When the (11-20) CaZnAsH surface (space group R-3m, #166) (8.2 Å film) is calculated with hybrid DFT (HSE06), the computed bandgap is 2.10 eV.
When a thin (001)-oriented layer of LaPd4Sn6 (about 10 Å thick (on the ordered crystal's own axes), with In for the outermost Sn) is calculated with hybrid DFT (HSE06), the computed bandgap is 0.00 eV.
When the (11-20) surface of Mg2SeTe (space group R3m) (19.7 Å film) is calculated with DFT-PBEsol, the computed bandgap is 2.03 eV.
When a two-dimensional (2D) nanosheet of TlGeF2Br (space group P21/m, #11) (1 layer) is calculated with DFT (LDA) (remark: doubtful: the cell may not be fully relaxed), the computed bandgap is 2.78 eV.
When the (1 0 0) indium antimony telluride surface (space group Immm, #71) (4.3 Å film) is calculated with r2SCAN+SOC, the computed bandgap is 0.00 eV.
We ran hybrid DFT (HSE06) on the (1 1 0) ScFeAl2 surface (space group P4/mmm, #123) (6.2 Å film) and found that its computed bandgap is 0.00 eV.
We ran hybrid DFT (HSE06) on Ba2CaF6 (space group Immm, #71) and found that its computed bandgap is 8.64 eV.
We ran hybrid DFT (HSE06) on Mg3Sc3Pd2Au (space group P-62m) and found that its computed bandgap is 0.00 eV.
When LaY4Al5 (space group P4/mmm, #123) is calculated with rev-vdW-DF2, the computed bandgap is 0.00 eV.
When a thin (100)-oriented layer of Mg4CuZn (about 13 Å thick, with Ca for the outermost Mg) is calculated with DFT-PBEsol, the computed bandgap is 0.00 eV.
When Li3AcP2 (space group P-3m1, #164) is calculated with HISS, the computed bandgap is 1.49 eV.
We ran DFT (r2SCAN) on Nb2CrFe2Ru (space group C2/m, #12) (remark: doubtful) and found that its computed bandgap is 0.00 eV.
When the (0001) MoRu2 surface (space group P63/mmc, #194) (13.0 Å film) is calculated with HSEsol, the computed bandgap is 0.00 eV.
When LaBiPbSnO6 (space group R3, #146) is calculated with DD-RSH-CAM, the computed bandgap is 3.72 eV.
When Cu4Ni2SiGeO10 (space group Cm, #8) is calculated with hybrid DFT (HSE06), the computed bandgap is 2.94 eV.
When a thin (110)-oriented layer of SrCaPtAu (about 8 Å thick, with Cu for the outermost Au) is calculated with DFT-PBEsol, the computed bandgap is 0.00 eV.